Simulation summary

## hexagonal La₂O₃ (P3̄m1), Y–Y defect pair (YLa–YLa), charge -1, spin 1/2, about C1 symmetry
DFT-HSE06 results
remark: the defect's images may have set the spin's place
total spin population on the La atoms: 0.47 electrons
total spin population on the O atoms: 0.48 electrons
total spin population on the Y atoms: 0.05 electrons